Calculated properties

[MACE-MPA-0 (machine-learned potential)] Mg6Hf2ZrIn3 (C2/m), at 2 GPa (remark: without LO-TO splitting): top zone-centre optical mode = 257 cm^-1
[hybrid DFT (HSE06)] C₂Cs₂MgO₆ (R-3m, no. 166): enthalpy of formation = -1.92 eV per atom
[rVV10] CaClI (C2/m, no. 12): B0 = 17 GPa
[rVV10] S₄VY (P-1, no. 2): volume per atom = 24.6 Å³/atom